Calculated properties

According to r2SCAN+rVV10 on rescaled r2SCAN geometries, S_i diffusion in TiSi2 (space group Cmcm, No. 63) (path involves Si kick-out, forming S_Si) (remark: not checked against measurements; an unconverged hop may be higher) has a migration barrier for diffusion within the (010) plane (without zero-point energy) of 0.86 eV and a migration barrier for diffusion within the (010) plane (with zero-point energy from r2SCAN) of 0.83 eV.
According to PBEsol on rescaled r2SCAN geometries, Ar_i diffusion in ZrSi2 (space group Cmcm, No. 63) (in its equilibrium configuration Ar kicks out a host Si atom and occupies its site) (remark: not checked against measurements; the small cell strains the saddle, raising its energy; reaching this path from the most stable site may cost more) has a migration barrier for diffusion within the (010) plane (without zero-point energy) of 0.79 eV and a migration barrier for diffusion within the (010) plane (with zero-point energy from r2SCAN) of 0.78 eV.